Calculated properties

crystal & case & method & remark & Gibbs free energy increase at 25 °C between the two points that define the ωB97M-V barrier [kJ/mol] \\
\hline
Si cluster model Si(SiH$_{3}$)$_{2}$(OH)-SiH$_{3}$ undergoing Si-Si oxidation by aqueous peroxyacetic acid & 1 M etchant, +3 explicit H2O, multi-step oxidation & B3LYP-D4/C-PCM & this method missed its lab check & 82.5 \\
aqueous cleavage of the Si-H bond of Si(AsH2)(SiH3)(OH)-H (a cluster model of silicon with arsenic) by F⁻ & 3 added explicit waters, c(etchant) = 1 mol/L, along the associative path & B3LYP-D4/C-PCM & this method missed its lab check & 105.2 \\
the aqueous cleavage of the Ge-O bond of GeH(GeH3)2-OH (a cluster model of germanium) by F⁻ & 3 further explicit waters, etchant at 1 mol/L, associative path & B3LYP-D4/C-PCM & this method missed its lab check; rough, as its top isn't a saddle & 86.7 \\
Hf-O bond breaking by acid hydrolysis (H$_{3}$O⁺, aqueous) in the Hf(OH)$_{3}$-OHf(OH)$_{3}$ cluster model of HfO$_{2}$ & no further explicit waters, etchant at 1 mol/L, hydrolysis & B3LYP-D4/C-PCM & this method missed its lab check; the metal has fewer neighbors than in many solids, so may react far more easily than its film; the metal may hold too few waters; with so few waters the separated reactants lie too high, so the etchant seems too reactive; ωB97M-V's barriers on metals are below measured ones; forms with a further bridge, which can be much lower, were left out & 59.5 \\
the aqueous cleavage of the Si-N bond of Si(NH2)(OH)2-NH2 (a cluster model of silicon nitride) by acid hydrolysis with H3O⁺ & 3 further explicit waters, etchant at 1 mol/L, associative path & B3LYP-D4/C-PCM & this method missed its lab check; ωB97M-V's Si-N barriers are far below those from measured etch rates & 20.8 \\
aqueous oxidation of the Si-H bond of Si(AsH2)(SiH3)(OH)-H (a cluster model of silicon with arsenic) by HO2⁻ & 1 M etchant, +3 explicit H2O, multi-step oxidation & B3LYP-D4/C-PCM & this method missed its lab check & 69.3 \\
Si–Cl bond cleavage in SiH$_{3}$-Cl by F⁻ in aqueous solution & 3 added explicit waters, c(etchant) = 1 mol/L, along the associative path & B3LYP-D4/C-PCM & this method missed its lab check; rough, as its top isn't a saddle & 34.0 \\
Si–H bond-breaking reaction of Si(OH)F$_{2}$-H with HF in water & 3 added explicit waters, c(etchant) = 1 mol/L, along the associative path & B3LYP-D4/C-PCM & this method missed its lab check & 72.0 \\
NH$_{3}$-aided aqueous reaction of water with the Ta$_{2}$O$_{5}$ model cluster TaO(OH)$_{2}$-OTaO(OH)$_{2}$ that breaks the Ta–O bond & 3 additional explicit water molecules, 1 M etchant, hydrolysis & B3LYP-D4/C-PCM & this method missed its lab check; rough, as its top isn't a saddle; the metal has fewer neighbors than in many solids, so may react far more easily than its film; the metal may hold too few waters; ωB97M-V's barriers on metals are below measured ones; forms with a further bridge, which can be much lower, were left out & 50.9 \\
the aqueous cleavage of the Ti-O bond of TiF3-OTi(OH)3 (a cluster model of TiO2) by HF & 3 further explicit waters, etchant at 1 mol/L, a path on which the metal first binds the new group & B3LYP-D4/C-PCM & this method missed its lab check; rough, as its top isn't a saddle; the metal has fewer neighbors than in many solids, so may react far more easily than its film; the metal may hold too few waters; ωB97M-V's barriers on metals are below measured ones; forms with a further bridge, which can be much lower, were left out & 43.7 \\
Si–N bond rupture upon H$_{3}$PO$_{4}$ attack on the silicon nitride model compound Si(NH$_{2}$)F$_{2}$-N(SiH$_{3}$)$_{2}$ in aqueous media & 3 added explicit waters, c(etchant) = 1 mol/L, along the associative path & B3LYP-D4/C-PCM & this method missed its lab check; ωB97M-V's Si-N barriers are far below those from measured etch rates & 45.6 \\
In–Sb bond cleavage in InCl$_{2}$(H$_{2}$O)-SbH$_{2}$ (a cluster model of InSb) by HCl in aqueous solution & route starting with metal binding of the new group, in 1 M pre-associated etchant with 3 extra explicit solvent waters & B3LYP-D4/C-PCM & this method missed its lab check; the metal has fewer neighbors than in many solids, so may react far more easily than its film; the metal may hold too few waters; ωB97M-V's barriers on metals are below measured ones & 80.7 \\